Q: What does r²SCAN+U give for MoSr₂Na₃O₆ (C2/m)?
A: The net magnetic moment μ is 0.00 Bohr magnetons per atom.